Simulation summary

Q: What does HSE06 on r²SCAN+rVV10 geometries give for polar orthorhombic (Pca21) ZrO2 with Mg on 3.12% of the cation sites and compensating vacancies on 1.56% of the O sites (clamped to the polar phase's (111) plane at -1% biaxial strain, in its own lowest orientation, one quasi-random Zr31MgO63 cell) (remark: not checked against measurements)?
A: The energy of the highest filled state with respect to the polar Pca2_1 film's, with the anions as the alignment reference is 0.00 eV and the CBO with respect to the polar Pca21 film, aligned at the anions is 0.00 eV.

Task: estimate the HSE06 on r²SCAN+rVV10 geometries result for tetragonal (P42/nmc) Hf0.5Zr0.5O2:Sc with Sc at a cation-site fraction of 6.25% and compensating V_O at an O-site fraction of 1.56% (εxx = εyy = +1% referred to the polar phase's (111) plane, this phase's own lowest-energy orientation, one SQS realization, Hf15Zr15Sc2O63) (remark: not checked against measurements).
Answer: energy of the highest filled state with respect to the polar Pca2_1 film's, with the anions as the alignment reference -0.03 eV and CBO with respect to the polar Pca21 film, aligned at the anions 0.50 eV

Q: What does HSE06 on r²SCAN+rVV10 geometries give for tetragonal (P42/nmc) ZrO2 doped with 6.25 at.% Si (cation basis) (εxx = εyy = +1% referred to the polar phase's (111) plane, this phase's own lowest-energy orientation, one SQS realization, Zr30Si2O64) (remark: not checked against measurements; the polar phase is strongly distorted; the tetragonal cell is distorted, and is tetragonal only on average)?
A: The energy of the highest filled state with respect to the polar Pca2_1 film's, with the anions as the alignment reference is -0.15 eV and the CBO with respect to the polar Pca21 film, aligned at the anions is 0.18 eV.

Task: estimate the HSE06 on r²SCAN+rVV10 geometries result for polar orthorhombic (Pca21) HfO2 (coherent with the (001) plane of the polar phase at -1% biaxial strain, in its own most stable orientation) (remark: not checked against measurements).
Answer: energy of the highest filled state with respect to the polar Pca2_1 film's, with the anions as the alignment reference 0.00 eV and CBO with respect to the polar Pca21 film, aligned at the anions 0.00 eV

Task: estimate the HSE06 on r²SCAN+rVV10 geometries result for polar Pca2₁ Hf0.5Zr0.5O2 containing La on 6.25% of cation sites together with compensating O-site vacancies on 1.56% of O sites (εxx = εyy = +3% referred to the polar phase's (111) plane, this phase's own lowest-energy orientation, one SQS realization, Hf15Zr15La2O63) (remark: not checked against measurements).
Answer: energy of the highest filled state with respect to the polar Pca2_1 film's, with the anions as the alignment reference 0.00 eV and CBO with respect to the polar Pca21 film, aligned at the anions 0.00 eV

Q: What does HSE06 on r²SCAN+rVV10 geometries give for antipolar orthorhombic (Pbca) ZrO2 with Al on 6.25% of the cation sites and compensating vacancies on 1.56% of the O sites (clamped to the polar phase's (001) plane at -1% biaxial strain, in its own lowest orientation, one quasi-random Zr30Al2O63 cell) (remark: not checked against measurements)?
A: The energy of the highest filled state with respect to the polar Pca2_1 film's, with the anions as the alignment reference is -0.07 eV and the CBO with respect to the polar Pca21 film, aligned at the anions is 0.07 eV.

Task: estimate the HSE06 on r²SCAN+rVV10 geometries result for P21/c Hf0.5Zr0.5O2 with 6.25% of the cations replaced by Gd, charge-balanced by O vacancies at 1.56% site concentration (εxx = εyy = 0% referred to the polar phase's (001) plane, this phase's own lowest-energy orientation, one SQS realization, Hf15Zr15Gd2O63) (remark: not checked against measurements; 4f levels left out).
Answer: energy of the highest filled state with respect to the polar Pca2_1 film's, with the anions as the alignment reference -0.06 eV and CBO with respect to the polar Pca21 film, aligned at the anions 0.43 eV

Task: estimate the HSE06 on r²SCAN+rVV10 geometries result for polar Pca2₁ Hf0.5Zr0.5O2 containing Mg on 3.12% of cation sites together with compensating O-site vacancies on 1.56% of O sites (εxx = εyy = 0% referred to the polar phase's (111) plane, this phase's own lowest-energy orientation, one SQS realization, Zr16Hf15MgO63) (remark: not checked against measurements).
Answer: energy of the highest filled state with respect to the polar Pca2_1 film's, with the anions as the alignment reference 0.00 eV and CBO with respect to the polar Pca21 film, aligned at the anions 0.00 eV

Q: What does HSE06 on r²SCAN+rVV10 geometries give for Pca2₁ ZrO2 with 6.25% Ge on the cation sites (εxx = εyy = 0% referred to the polar phase's (001) plane, this phase's own lowest-energy orientation, one SQS realization, Zr30Ge2O64) (remark: not checked against measurements)?
A: The energy of the highest filled state with respect to the polar Pca2_1 film's, with the anions as the alignment reference is 0.00 eV and the CBO with respect to the polar Pca21 film, aligned at the anions is 0.00 eV.

Task: estimate the HSE06 on r²SCAN+rVV10 geometries result for P21/c HfO2 with 3.12% of the cations replaced by Ca, charge-balanced by O vacancies at 1.56% site concentration (εxx = εyy = -2% referred to the polar phase's (001) plane, this phase's own lowest-energy orientation, one SQS realization, Hf31CaO63) (remark: not checked against measurements).
Answer: energy of the highest filled state with respect to the polar Pca2_1 film's, with the anions as the alignment reference -0.07 eV and CBO with respect to the polar Pca21 film, aligned at the anions 0.12 eV

Task: estimate the HSE06 on r²SCAN+rVV10 geometries result for antipolar orthorhombic Pbca ZrO2 with a titanium cation fraction of 6.25% (εxx = εyy = +2% referred to the polar phase's (001) plane, this phase's own lowest-energy orientation, one SQS realization, Zr30Ti2O64) (remark: not checked against measurements).
Answer: energy of the highest filled state with respect to the polar Pca2_1 film's, with the anions as the alignment reference -0.09 eV and CBO with respect to the polar Pca21 film, aligned at the anions -0.25 eV

Task: estimate the HSE06 on r²SCAN+rVV10 geometries result for yttrium and niobium co-doped ZrO2, antipolar orthorhombic phase (Pbca), at 6.25% and 6.25% of cation sites, respectively (εxx = εyy = -2% referred to the polar phase's (001) plane, this phase's own lowest-energy orientation, one SQS realization, Zr28Y2Nb2O64) (remark: not checked against measurements).
Answer: energy of the highest filled state with respect to the polar Pca2_1 film's, with the anions as the alignment reference -0.14 eV and CBO with respect to the polar Pca21 film, aligned at the anions -0.16 eV

Q: What does HSE06 on r²SCAN+rVV10 geometries give for tetragonal (P42/nmc) ZrO2:Ba with Ba at a cation-site fraction of 3.12% and compensating V_O at an O-site fraction of 1.56% (εxx = εyy = +3% referred to the polar phase's (111) plane, this phase's own lowest-energy orientation, one SQS realization, Zr31BaO63) (remark: not checked against measurements; the tetragonal cell is distorted, and is tetragonal only on average)?
A: The energy of the highest filled state with respect to the polar Pca2_1 film's, with the anions as the alignment reference is 0.04 eV and the CBO with respect to the polar Pca21 film, aligned at the anions is -0.01 eV.

Task: estimate the HSE06 on r²SCAN+rVV10 geometries result for monoclinic (P21/c) HfO2 with Mg on 3.12% of the cation sites and compensating vacancies on 1.56% of the O sites (clamped to the polar phase's (001) plane at +1% biaxial strain, in its own lowest orientation, one quasi-random Hf31MgO63 cell) (remark: not checked against measurements).
Answer: energy of the highest filled state with respect to the polar Pca2_1 film's, with the anions as the alignment reference -0.04 eV and CBO with respect to the polar Pca21 film, aligned at the anions 0.24 eV

Task: estimate the HSE06 on r²SCAN+rVV10 geometries result for antipolar orthorhombic Pbca HfO2 with a cerium cation fraction of 6.25% (εxx = εyy = 0% referred to the polar phase's (111) plane, this phase's own lowest-energy orientation, one SQS realization, Hf30Ce2O64) (remark: not checked against measurements).
Answer: energy of the highest filled state with respect to the polar Pca2_1 film's, with the anions as the alignment reference -0.11 eV and CBO with respect to the polar Pca21 film, aligned at the anions 0.02 eV

Task: estimate the HSE06 on r²SCAN+rVV10 geometries result for yttrium and tantalum co-doped ZrO2, antipolar orthorhombic phase (Pbca), at 6.25% and 6.25% of cation sites, respectively (εxx = εyy = +2% referred to the polar phase's (001) plane, this phase's own lowest-energy orientation, one SQS realization, Zr28Y2Ta2O64) (remark: not checked against measurements).
Answer: energy of the highest filled state with respect to the polar Pca2_1 film's, with the anions as the alignment reference -0.08 eV and CBO with respect to the polar Pca21 film, aligned at the anions -0.23 eV

Q: What does HSE06 on r²SCAN+rVV10 geometries give for antipolar orthorhombic (Pbca) HfO2 with Ti on 6.25% of the cation sites (clamped to the polar phase's (001) plane at -2% biaxial strain, in its own lowest orientation, one quasi-random Hf30Ti2O64 cell) (remark: not checked against measurements)?
A: The energy of the highest filled state with respect to the polar Pca2_1 film's, with the anions as the alignment reference is -0.18 eV and the CBO with respect to the polar Pca21 film, aligned at the anions is -0.19 eV.

Task: estimate the HSE06 on r²SCAN+rVV10 geometries result for antipolar orthorhombic Pbca ZrO2 with a cerium cation fraction of 6.25% (εxx = εyy = -3% referred to the polar phase's (001) plane, this phase's own lowest-energy orientation, one SQS realization, Zr30Ce2O64) (remark: not checked against measurements).
Answer: energy of the highest filled state with respect to the polar Pca2_1 film's, with the anions as the alignment reference -0.19 eV and CBO with respect to the polar Pca21 film, aligned at the anions -0.13 eV

Q: What does HSE06 on r²SCAN+rVV10 geometries give for monoclinic (P21/c) HfO2 with Al on 6.25% of the cation sites and compensating vacancies on 1.56% of the O sites (clamped to the polar phase's (001) plane at -2% biaxial strain, in its own lowest orientation, one quasi-random Hf30Al2O63 cell) (remark: not checked against measurements)?
A: The energy of the highest filled state with respect to the polar Pca2_1 film's, with the anions as the alignment reference is -0.06 eV and the CBO with respect to the polar Pca21 film, aligned at the anions is 0.01 eV.

Task: estimate the HSE06 on r²SCAN+rVV10 geometries result for calcium-doped Hf0.5Zr0.5O2, antipolar orthorhombic phase (Pbca), 3.12% of cation sites doped, 1.56% of oxygen sites vacant as compensation (εxx = εyy = +2% referred to the polar phase's (111) plane, this phase's own lowest-energy orientation, one SQS realization, Zr16Hf15CaO63) (remark: not checked against measurements).
Answer: energy of the highest filled state with respect to the polar Pca2_1 film's, with the anions as the alignment reference -0.07 eV and CBO with respect to the polar Pca21 film, aligned at the anions 0.27 eV

Q: What does HSE06 on r²SCAN+rVV10 geometries give for barium-doped HfO2, antipolar orthorhombic phase (Pbca), 3.12% of cation sites doped, 1.56% of oxygen sites vacant as compensation (εxx = εyy = +3% referred to the polar phase's (111) plane, this phase's own lowest-energy orientation, one SQS realization, Hf31BaO63) (remark: not checked against measurements)?
A: The energy of the highest filled state with respect to the polar Pca2_1 film's, with the anions as the alignment reference is -0.01 eV and the CBO with respect to the polar Pca21 film, aligned at the anions is 0.10 eV.

Task: estimate the HSE06 on r²SCAN+rVV10 geometries result for P21/c HfO2 with 3.12% of the cations replaced by Sr, charge-balanced by O vacancies at 1.56% site concentration (εxx = εyy = 0% referred to the polar phase's (111) plane, this phase's own lowest-energy orientation, one SQS realization, Hf31SrO63) (remark: not checked against measurements; the monoclinic phase is strongly distorted).
Answer: energy of the highest filled state with respect to the polar Pca2_1 film's, with the anions as the alignment reference -0.03 eV and CBO with respect to the polar Pca21 film, aligned at the anions 0.08 eV

Q: What does HSE06 on r²SCAN+rVV10 geometries give for yttrium-doped ZrO2, antipolar orthorhombic phase (Pbca), 6.25% of cation sites doped, 1.56% of oxygen sites vacant as compensation (εxx = εyy = 0% referred to the polar phase's (001) plane, this phase's own lowest-energy orientation, one SQS realization, Zr30Y2O63) (remark: not checked against measurements)?
A: The energy of the highest filled state with respect to the polar Pca2_1 film's, with the anions as the alignment reference is -0.11 eV and the CBO with respect to the polar Pca21 film, aligned at the anions is -0.02 eV.

Q: What does HSE06 on r²SCAN+rVV10 geometries give for antipolar orthorhombic Pbca ZrO2 (coherent with the (001) plane of the polar phase at -1% biaxial strain, in its own most stable orientation) (remark: not checked against measurements)?
A: The energy of the highest filled state with respect to the polar Pca2_1 film's, with the anions as the alignment reference is -0.12 eV and the CBO with respect to the polar Pca21 film, aligned at the anions is -0.13 eV.

Q: What does HSE06 on r²SCAN+rVV10 geometries give for polar Pca2₁ ZrO2 containing Sr on 3.12% of cation sites together with compensating O-site vacancies on 1.56% of O sites (εxx = εyy = +1% referred to the polar phase's (001) plane, this phase's own lowest-energy orientation, one SQS realization, Zr31SrO63) (remark: not checked against measurements)?
A: The energy of the highest filled state with respect to the polar Pca2_1 film's, with the anions as the alignment reference is -0.01 eV and the CBO with respect to the polar Pca21 film, aligned at the anions is 0.04 eV.

Q: What does HSE06 on r²SCAN+rVV10 geometries give for scandium-doped ZrO2, antipolar orthorhombic phase (Pbca), 6.25% of cation sites doped, 1.56% of oxygen sites vacant as compensation (εxx = εyy = -3% referred to the polar phase's (111) plane, this phase's own lowest-energy orientation, one SQS realization, Zr30Sc2O63) (remark: not checked against measurements)?
A: The energy of the highest filled state with respect to the polar Pca2_1 film's, with the anions as the alignment reference is -0.08 eV and the CBO with respect to the polar Pca21 film, aligned at the anions is -0.12 eV.

Task: estimate the HSE06 on r²SCAN+rVV10 geometries result for tetragonal (P42/nmc) HfO2 doped with 6.25 at.% Si (cation basis) (εxx = εyy = -1% referred to the polar phase's (111) plane, this phase's own lowest-energy orientation, one SQS realization, Hf30Si2O64) (remark: not checked against measurements; the tetragonal cell is distorted, and is tetragonal only on average).
Answer: energy of the highest filled state with respect to the polar Pca2_1 film's, with the anions as the alignment reference -0.16 eV and CBO with respect to the polar Pca21 film, aligned at the anions 0.08 eV

Q: What does HSE06 on r²SCAN+rVV10 geometries give for polar Pca2₁ Hf0.5Zr0.5O2 containing Ga on 6.25% of cation sites together with compensating O-site vacancies on 1.56% of O sites (εxx = εyy = -1% referred to the polar phase's (001) plane, this phase's own lowest-energy orientation, one SQS realization, Hf15Zr15Ga2O63) (remark: not checked against measurements)?
A: The energy of the highest filled state with respect to the polar Pca2_1 film's, with the anions as the alignment reference is 0.00 eV and the CBO with respect to the polar Pca21 film, aligned at the anions is 0.00 eV.

Task: estimate the HSE06 on r²SCAN+rVV10 geometries result for tetragonal (P42/nmc) Hf0.5Zr0.5O2:Y with Y at a cation-site fraction of 6.25% and compensating V_O at an O-site fraction of 1.56% (εxx = εyy = +2% referred to the polar phase's (001) plane, this phase's own lowest-energy orientation, one SQS realization, Hf15Zr15Y2O63) (remark: not checked against measurements; the tetragonal cell is distorted, and is tetragonal only on average).
Answer: energy of the highest filled state with respect to the polar Pca2_1 film's, with the anions as the alignment reference -0.08 eV and CBO with respect to the polar Pca21 film, aligned at the anions 0.69 eV

Q: What does HSE06 on r²SCAN+rVV10 geometries give for tetragonal (P42/nmc) Hf0.5Zr0.5O2 with Ce on 6.25% of the cation sites (clamped to the polar phase's (001) plane at -1% biaxial strain, in its own lowest orientation, one quasi-random Hf15Zr15Ce2O64 cell) (remark: not checked against measurements)?
A: The energy of the highest filled state with respect to the polar Pca2_1 film's, with the anions as the alignment reference is -0.20 eV and the CBO with respect to the polar Pca21 film, aligned at the anions is 0.05 eV.

Q: What does HSE06 on r²SCAN+rVV10 geometries give for non-polar orthorhombic (Pbcn) Hf0.5Zr0.5O2 with Ti on 6.25% of the cation sites (clamped to the polar phase's (001) plane at -3% biaxial strain, in its own lowest orientation, one quasi-random Hf15Zr15Ti2O64 cell) (remark: not checked against measurements)?
A: The energy of the highest filled state with respect to the polar Pca2_1 film's, with the anions as the alignment reference is -0.45 eV and the CBO with respect to the polar Pca21 film, aligned at the anions is 0.14 eV.

Q: What does HSE06 on r²SCAN+rVV10 geometries give for Hf0.5Zr0.5O2:Ge (6.25 cat%) in the monoclinic P21/c phase (εxx = εyy = -2% referred to the polar phase's (001) plane, this phase's own lowest-energy orientation, one SQS realization, Hf15Zr15Ge2O64) (remark: not checked against measurements)?
A: The energy of the highest filled state with respect to the polar Pca2_1 film's, with the anions as the alignment reference is 0.08 eV and the CBO with respect to the polar Pca21 film, aligned at the anions is -0.25 eV.